DFT results

formula, symmetry, theory, result
RhKRb2F6, "Fm-3m, #225", r²SCAN, electron density-of-states effective mass 7.5 m_0; CB effective density of states at 300 K 5.1e+20 cm⁻³; spacing of the two lowest CBs 0.05 eV; effective mass of holes 21 m_0; density-of-states mass md* for holes 39 m_0; 300 K effective density of valence-band states NV 6.2e+21 cm⁻³
RbNa3WO5, C2/m, r²SCAN, electron density-of-states effective mass 12 m_0; CB effective density of states at 300 K 1.1e+21 cm⁻³; spacing of the two lowest CBs 0.00 eV; effective mass of holes 7.8 m_0; density-of-states mass md* for holes 8.5 m_0; 300 K effective density of valence-band states NV 6.3e+20 cm⁻³
Ag2BaGeTeSe3, "P1, #1", r2SCAN+rVV10, electron density-of-states effective mass 0.50 m_0; CB effective density of states at 300 K 8.7e+18 cm⁻³; spacing of the two lowest CBs 1.89 eV; effective mass of holes 0.40 m_0; density-of-states mass md* for holes 0.44 m_0; 300 K effective density of valence-band states NV 7.3e+18 cm⁻³
elpasolite Cs2LiYCl6, Fm-3m, r2SCAN+rVV10, electron density-of-states effective mass 3.7 m_0; CB effective density of states at 300 K 1.8e+20 cm⁻³; spacing of the two lowest CBs 0.00 eV; effective mass of holes 2.1 m_0; density-of-states mass md* for holes 8.1 m_0; 300 K effective density of valence-band states NV 5.7e+20 cm⁻³
FrCeZnTe3, Cmcm, r2SCAN+rVV10, electron density-of-states effective mass 18 m_0; CB effective density of states at 300 K 1.9e+21 cm⁻³; CB1–CB2 separation within the CBM spin channel 0.00 eV; density-of-states mass md* for holes 28 m_0; 300 K effective density of valence-band states NV 3.8e+21 cm⁻³; E(VB) − E(VB−1) in the spin channel of the valence-band maximum 0.00 eV
Ba2GeO4, Pnma, r²SCAN, electron density-of-states effective mass 0.53 m_0; CB effective density of states at 300 K 9.8e+18 cm⁻³; spacing of the two lowest CBs 0.56 eV; effective mass of holes 2.0 m_0; density-of-states mass md* for holes 2.3 m_0; 300 K effective density of valence-band states NV 9e+19 cm⁻³
Ca2(O2)Br3, C2/m, r2SCAN+rVV10, electron density-of-states effective mass 12 m_0; CB effective density of states at 300 K 1.1e+21 cm⁻³; CB1–CB2 separation within the CBM spin channel 3.03 eV; effective mass of holes 5.6 m_0; density-of-states mass md* for holes 10 m_0; 300 K effective density of valence-band states NV 8.3e+20 cm⁻³
SrGeP2, "I-42d, #122", r²SCAN, electron density-of-states effective mass 1.0 m_0; CB effective density of states at 300 K 2.7e+19 cm⁻³; spacing of the two lowest CBs 0.47 eV; effective mass of holes 0.39 m_0; density-of-states mass md* for holes 0.42 m_0; 300 K effective density of valence-band states NV 6.7e+18 cm⁻³
WCaRa2O6, "Fm-3m, #225", r²SCAN, electron density-of-states effective mass 2.0 m_0; CB effective density of states at 300 K 7.1e+19 cm⁻³; spacing of the two lowest CBs 0.96 eV; effective mass of holes 2.8 m_0; density-of-states mass md* for holes 11 m_0; 300 K effective density of valence-band states NV 9.8e+20 cm⁻³
InNa2Cl5, "Cmcm, #63", r2SCAN+rVV10, electron density-of-states effective mass 0.66 m_0; CB effective density of states at 300 K 1.4e+19 cm⁻³; spacing of the two lowest CBs 0.35 eV; effective mass of holes 1.5 m_0; density-of-states mass md* for holes 4.5 m_0; 300 K effective density of valence-band states NV 2.4e+20 cm⁻³
Bi2PbSe2S2, "R-3m, #166", r2SCAN+rVV10, electron density-of-states effective mass 0.22 m_0; CB effective density of states at 300 K 2.6e+18 cm⁻³; spacing of the two lowest CBs 0.86 eV; effective mass of holes 0.33 m_0; density-of-states mass md* for holes 0.32 m_0; 300 K effective density of valence-band states NV 4.5e+18 cm⁻³
KBa4Bi3O, I4/mcm, r2SCAN+rVV10, electron density-of-states effective mass 4.8 m_0; CB effective density of states at 300 K 2.6e+20 cm⁻³; spacing of the two lowest CBs 0.00 eV; effective mass of holes 3.1 m_0; density-of-states mass md* for holes 3.5 m_0; 300 K effective density of valence-band states NV 1.6e+20 cm⁻³
CrCuAgF6, "C2/c, #15", r2SCAN+U, electron density-of-states effective mass 18 m_0; CB effective density of states at 300 K 2e+21 cm⁻³; CB1–CB2 separation within the CBM spin channel 0.00 eV; effective mass of holes 9.9 m_0; density-of-states mass md* for holes 7.2 m_0; 300 K effective density of valence-band states NV 4.9e+20 cm⁻³
GaCa3N3, "P21/c, #14", r²SCAN, electron density-of-states effective mass 0.31 m_0; CB effective density of states at 300 K 4.4e+18 cm⁻³; spacing of the two lowest CBs 0.52 eV; effective mass of holes 4.8 m_0; density-of-states mass md* for holes 8.6 m_0; 300 K effective density of valence-band states NV 6.3e+20 cm⁻³
Hf2NpNa3N6, "C2/m, #12", r²SCAN, electron density-of-states effective mass 12 m_0; CB effective density of states at 300 K 1.1e+21 cm⁻³; spacing of the two lowest CBs 0.42 eV; effective mass of holes 2.3 m_0; density-of-states mass md* for holes 2.8 m_0; 300 K effective density of valence-band states NV 1.2e+20 cm⁻³
Heusler SnTiRu2, "Fm-3m, #225", r²SCAN, electron density-of-states effective mass 4.5 m_0; CB effective density of states at 300 K 2.4e+20 cm⁻³; spacing of the two lowest CBs 0.00 eV; effective mass of holes 0.19 m_0; density-of-states mass md* for holes 0.46 m_0; 300 K effective density of valence-band states NV 7.9e+18 cm⁻³
Ni5La9O19, "Fmm2, #42", r2SCAN+U, electron density-of-states effective mass 3.4 m_0; CB effective density of states at 300 K 1.6e+20 cm⁻³; CB1–CB2 separation within the CBM spin channel 1.38 eV; effective mass of holes 2.0 m_0; density-of-states mass md* for holes 3.8 m_0; 300 K effective density of valence-band states NV 1.8e+20 cm⁻³
C8H13NO7, "P-1, #2", r2SCAN+rVV10, electron density-of-states effective mass 8.3 m_0; CB effective density of states at 300 K 6e+20 cm⁻³; spacing of the two lowest CBs 0.10 eV; effective mass of holes 8.3 m_0; density-of-states mass md* for holes 9.9 m_0; 300 K effective density of valence-band states NV 7.8e+20 cm⁻³
Np3ScK4S8, "R-3m, #166", r2SCAN+rVV10, electron density-of-states effective mass 0.34 m_0; CB effective density of states at 300 K 5e+18 cm⁻³; CB1–CB2 separation within the CBM spin channel 0.07 eV; energy of the opposite-spin conduction band minimum above the CBM 0.35 eV; effective mass of holes 1.2 m_0; density-of-states mass md* for holes 1.7 m_0
Rb3LaPu2Se6, C2/m, r2SCAN+rVV10, electron density-of-states effective mass 8.1 m_0; CB effective density of states at 300 K 5.8e+20 cm⁻³; CB1–CB2 separation within the CBM spin channel 0.02 eV; energy of the opposite-spin conduction band minimum above the CBM 0.92 eV; effective mass of holes 1.6 m_0; density-of-states mass md* for holes 1.1 m_0
K3Gd3P4S16, C2/c, r2SCAN+rVV10, electron density-of-states effective mass 7.6 m_0; CB effective density of states at 300 K 5.3e+20 cm⁻³; CB1–CB2 separation within the CBM spin channel 0.00 eV; energy of the opposite-spin conduction band minimum above the CBM 0.07 eV; effective mass of holes 5.9 m_0; density-of-states mass md* for holes 5.0 m_0
wurtzite CuH, -, r²SCAN, electron density-of-states effective mass 1.1 m_0; CB effective density of states at 300 K 2.9e+19 cm⁻³; effective mass of holes 0.51 m_0; density-of-states mass md* for holes 1.8 m_0; 300 K effective density of valence-band states NV 5.9e+19 cm⁻³; splitting of the top two valence bands 1.66 eV
AlK2P2S7, "C2/m, #12", r2SCAN+rVV10, electron density-of-states effective mass 2.4 m_0; CB effective density of states at 300 K 9.6e+19 cm⁻³; spacing of the two lowest CBs 0.50 eV; effective mass of holes 1.4 m_0; density-of-states mass md* for holes 2.9 m_0; 300 K effective density of valence-band states NV 1.3e+20 cm⁻³
UPb2F8, "I4/mmm, #139", r2SCAN+U, electron density-of-states effective mass 23 m_0; CB effective density of states at 300 K 2.7e+21 cm⁻³; CB1–CB2 separation within the CBM spin channel 0.19 eV; energy of the opposite-spin conduction band minimum above the CBM 1.12 eV; effective mass of holes 4.9 m_0; density-of-states mass md* for holes 2.6 m_0